{"compound": "m-HfO2", "system": "La substituting for Hf adjacent to Nb substituting for Hf, charge -1, spin 1/2, about C1 symmetry, nucleus: Hf with 7 O at 2.06 to 2.26 Å, 3.42 Å from the atom with the most spin", "method": "HSE06", "remark": "hardly checked against measurements for such a metal; the isotropic part lacks core polarization", "principal ¹⁷⁷Hf hyperfine value (smallest in size) [MHz]": 6.12, "principal ¹⁷⁷Hf hyperfine value (middle in size) [MHz]": 6.40, "principal ¹⁷⁷Hf hyperfine value (largest in size) [MHz]": 6.73}